Mo1 O6 Sr2 Zn1 in P21/c, No. 14 | DFT-r2SCAN | distance to the next valence band 0.00 eV